Calculated properties

Q: What does r2SCAN give for interstitial H in amorphous InGaZnO4 of low density (4.75 g/cm³) (charge -1, as a hydroxyl whose O is bonded to Ga at 2.07 Å, Zn at 2.15 Å, In at 2.46 Å, with the next O 2.47 Å from H) (remark: a learned potential made the glass; this method's wavenumbers just missed their lab check)?
A: The harmonic O-H stretch wavenumber is 3693 cm-1, the O-H bond length is 0.970 Å and the Bader charge of H is 0.57 e.